With ωB97X-D3(BJ), we obtain for gaseous MoH(CO)⁻ (quintet, anion of: carbonylhydridomolybdenum) (remark: a ground state's spin is unsure) a net Hirshfeld charge on the Mo atom of -0.14 e, a net Hirshfeld charge on the H atom of -0.33 e, a carbonyl ligand Hirshfeld charge q(CO) of -0.53 e, a Hirshfeld spin density on Mo of 3.96, a Hirshfeld spin density on H of 0.03 and a sum of Hirshfeld spin populations on C and O of the carbonyl ligand of 0.01.

Calculations on the gas-phase reaction ZrCl3(OEt) → ZrCl3(OH) + C2H4 with r2SCAN-D4//PBE0-D3(BJ) (remark: not checked against measurements) yield a ΔH(298 K) of reaction of 80.3 kJ mol⁻¹.

Calculations on an ordered monolayer of the carboxylic acid C9H18O2 (R-COOH → RCOO* + H*, R = octyl, H* on a surface anion) on bare α-Al2O3(0001) (2.56 molecules per nm², 1 per cell) with BEEF-vdW on rev-vdW-DF2 geometries (remark: this kind of calculation missed its lab check; such changes were mostly too negative) yield a Φ_coated − Φ_uncoated (step in E_vac at zero band bending) of -1.17 eV.

Calculations on an N atom (bonded to 3 H, and to Mg of the surface) of intact adsorbed NH3 on clean MgO(100) slab (θ = 0.71 nm⁻²) with r2SCAN ΔSCF on r2SCAN+rVV10 geometries yield a N 1s binding energy (referenced to the vacuum level of the adsorbate-free surface, calibrated to one measured line) of 405.31 eV.